Computed values

Sc3Ni2Zn [P4/mmm] was studied in PBEsol+DMFT, where its maximum dynamically screened moment of a d shell in the paramagnetic state equals 0.063 μ_B, its maximum short-time (τ = 0) d-shell moment equals 1.013 μ_B and its quasiparticle mass renormalisation equals 1.104.
Within PBEsol+DMFT, CoAuCu [P3m1] ((11-20)-plane biaxial strain: +3%) is found to have a maximum dynamically screened moment of a d shell in the paramagnetic state of 1.609 μ_B, a maximum short-time (τ = 0) d-shell moment of 1.865 μ_B and a quasiparticle mass renormalisation of 6.699.
Within PBEsol+DMFT, titanium monosulphide [P6_3/mmc] (uniaxial strain ε = -2.4% along [1-100]) is found to have a maximum dynamically screened moment of a d shell in the paramagnetic state of 0.159 μ_B, a maximum short-time (τ = 0) d-shell moment of 1.617 μ_B and a quasiparticle mass renormalisation of 1.260.
Mn3Ag3O4 [R-3m] was studied in PBEsol+DMFT (remark: not the ground state), where its maximum dynamically screened moment of a d shell in the paramagnetic state equals 4.642 μ_B and its maximum short-time (τ = 0) d-shell moment equals 4.682 μ_B.
Ta2PtTi3 [R-3m] was studied in PBEsol+DMFT, where its maximum dynamically screened moment of a d shell in the paramagnetic state equals 0.085 μ_B, its maximum short-time (τ = 0) d-shell moment equals 1.614 μ_B and its quasiparticle mass renormalisation equals 1.093.
YNi4Sn [Cmmm] was studied in PBEsol+DMFT, where its maximum dynamically screened moment of a d shell in the paramagnetic state equals 0.092 μ_B, its maximum short-time (τ = 0) d-shell moment equals 1.006 μ_B and its quasiparticle mass renormalisation equals 1.435.
LaCoO3 [R-3c] was studied in PBEsol+DMFT, where its maximum dynamically screened moment of a d shell in the paramagnetic state equals 0.692 μ_B and its maximum short-time (τ = 0) d-shell moment equals 1.219 μ_B.
Nb3Ru6Mn2Fe [Immm] was studied in PBEsol+DMFT, where its maximum dynamically screened moment of a d shell in the paramagnetic state equals 3.765 μ_B and its maximum short-time (τ = 0) d-shell moment equals 3.903 μ_B.